{"compound": "Cd3Zn2TeSe4", "space_group": "Imm2", "method": "r2SCAN+rVV10", "E_form [eV/atom]": -0.70}
{"compound": "Ti3W2ReSi12", "space_group": "C222", "method": "r2SCAN meta-GGA", "calculated band-gap energy [eV]": 0.00}
{"compound": "bismuth nickel oxide Bi2Ni2O7", "space_group": "R-3m", "method": "r2SCAN+U", "E_form [eV/atom]": -0.92}
{"compound": "(1 0 3)-oriented AuBS2 surface", "space_group": "I-42d", "method": "r2SCAN meta-GGA", "remark": "perhaps lowered by a distortion", "surface energy σ [J/m2]": 0.13}
{"compound": "Mo4P3Te2", "space_group": "R3m", "method": "optB88-vdW", "ρ_calc [g/cc]": 7.41, "formation energy ΔEcp relative to the most competing phases [meV/atom]": 43, "D(EF) [per eV per atom]": 0.33}
{"compound": "Ba3Zr2O7", "space_group": "I4/mmm", "method": "an optimally tuned hybrid (PBE-based)", "tuned fraction of short-range exact exchange [%]": 23.8, "Wannier function spread (tuning orbital) [Å²]": 1.57}
{"compound": "Suzuki-type Na6MgCl8", "method": "r2SCAN, quasi-harmonic to first order", "average linear CTE at 300 K (r2SCAN) [ppm/°C]": 34.8, "r2SCAN-calculated mean Grüneisen constant at 300 K": 1.41, "isochoric temperature derivative of pressure at 300 K from r2SCAN [MPa/K]": 2.38}
{"compound": "LiBe5NOF12", "space_group": "P1", "method": "BSE on r2SCAN", "O K-edge XLD [Mb]": 15.27, "redshift of the first oxygen K-edge peak from the conduction band onset by the Bethe-Salpeter equation [eV]": 8.1}
{"compound": "titanium indium nitride Ti3InN", "space_group": "Cmcm", "system": "(0 1 0)-oriented surface", "method": "r2SCAN meta-GGA", "surface energy σ [J/m2]": 1.85}
{"compound": "TlB4N4", "space_group": "P2/m", "method": "r2SCAN+rVV10, from the optical spectrum", "Drude plasma frequency [eV]": 4.35}
{"compound": "selenium", "space_group": "P2/c", "method": "r2SCAN meta-GGA", "E_form [eV/atom]": 0.01, "experiment": "Se (amorphous, vitreous): formation enthalpy = 5 kJ/mol (298 K)"}
{"compound": "NaMgScTeSe2", "space_group": "R-3m", "method": "HSE06 hybrid DFT", "calculated band-gap energy [eV]": 1.22}
{"compound": "(10-11)-oriented AlB2-type BaGa2 surface", "method": "r2SCAN+rVV10", "workfunction [eV]": 2.98}
{"compound": "NaLiSn2Br3Cl3", "space_group": "R3", "method": "r2SCAN meta-GGA", "high-frequency relative permittivity": 3.79}
{"compound": "V2W3Si3C", "space_group": "P63/mcm", "method": "r2SCAN meta-GGA", "maximum local magnetic moment [μB]": 0.95, "μ_0M_s [T]": 0.00, "magnitude of the spin polarization at the Fermi level [%]": 0.00, "energy of the lowest non-ferromagnetic order relative to the ferromagnetic state [meV per magnetic atom]": -24}
{"compound": "Co3Si7", "space_group": "Im-3m", "method": "r2SCAN meta-GGA", "bulk modulus B0 [GPa]": 186}
{"compound": "NaAl(CN2)2", "space_group": "Pnnm", "method": "B3LYP", "calculated Eg (direct) [eV]": 5.53, "ρ_calc [g/cc]": 2.43, "formation energy ΔEcp relative to the most competing phases [meV/atom]": 55}
{"compound": "Zn2AsP", "space_group": "Pca21", "method": "HSE06 hybrid DFT", "cell volume per atom [Å³/atom]": 18.5}
{"compound": "Li3ScTi4Co2Ni3Ge5", "space_group": "P1", "method": "r2SCAN+rVV10", "E_form [eV/atom]": -0.63}
{"compound": "bismuth copper oxide BiCuO2", "space_group": "P21/m", "method": "r2SCAN meta-GGA", "electronic part of the relative permittivity at the r²SCAN level": 6.43}
{"compound": "sodium ruthenium oxide NaRuO3", "space_group": "Cmcm", "method": "r2SCAN meta-GGA", "maximum local magnetic moment [μB]": 1.44, "μ_0M_s [T]": 0.00, "energy of the lowest non-ferromagnetic order relative to the ferromagnetic state [meV per magnetic atom]": -56}
{"compound": "intermetallic Hf2Ir5Be2Al", "space_group": "P4/mbm", "method": "r2SCAN meta-GGA", "bulk modulus B0 [GPa]": 249}
{"compound": "aluminum hafnium nitride AlHf7N8", "space_group": "P3m1", "method": "r2SCAN meta-GGA", "optical transmission window width above the lowest-energy plasmon [eV]": 0.00, "bandwidth of hyperbolic dispersion [eV]": 0.34, "chroma C*": 16, "lightness index L*": 94, "color coordinate a*": -2, "yellowness (b*)": 16}
{"compound": "cobalt nickel zinc silicide CoNi4Zn2Si8", "space_group": "I4/m", "method": "r2SCAN meta-GGA", "cell volume per atom [Å³/atom]": 13.1}